Within r²SCAN, AlIn3Sb3As (space group Cm, no. 8) is found to have a ΔH_f of -0.29 eV/atom.
Al4IrYSi2 (space group P4/mmm, no. 123) was studied in PBEsol, where its ΔH_f equals -0.57 eV/atom.
Al2GaN3 (space group Imm2, no. 44) was studied in r²SCAN, where its ΔH_f equals -1.29 eV/atom.
Within RPA@r2SCAN, AuPt (space group R-3m, no. 166) is found to have a ΔH_f of 0.02 eV/atom.
SnCo2La2Si (space group P4mm, no. 99) was studied in LDA (remark: doubtful: it includes the strain energy of another functional's geometry), where its ΔH_f equals -0.51 eV/atom.
Within LDA, HgHBr (space group P1, no. 1) (remark: doubtful: it includes the strain energy of another functional's geometry) is found to have a ΔH_f of -0.37 eV/atom.
Mg2Pt2La (space group P4/mmm, no. 123) was studied in r²SCAN, where its ΔH_f equals -0.92 eV/atom.
Sr2Li3NaSe4 (space group Cm, no. 8) was studied in r2SCAN+rVV10, where its ΔH_f equals -1.75 eV/atom.
RhZr2Ge (space group P2_1/m, no. 11) was studied in r²SCAN, where its ΔH_f equals -0.86 eV/atom.
Sc2SiGeS6 (space group R3, no. 146) was studied in optPBE-vdW, where its ΔH_f equals -1.29 eV/atom.
Within PBEsol, Zn3HgCdSe5 (space group Imm2, no. 44) is found to have a ΔH_f of -0.54 eV/atom.
Mn2Sn (space group I4/mmm) was studied in PBEsol, where its ΔH_f equals 0.23 eV/atom.
CuRhScSi (space group F-43m, no. 216) was studied in HSE06, where its ΔH_f equals -0.73 eV/atom.
Within HSE06, Au3GeBi2 (space group I4/mmm, no. 139) is found to have a ΔH_f of 0.13 eV/atom.
GaInAu2Se4 (space group I-42m, no. 121) was studied in PBEsol, where its ΔH_f equals -0.26 eV/atom.
Ba2Se3 (space group P-1) was studied in PBEsol, where its ΔH_f equals -1.64 eV/atom.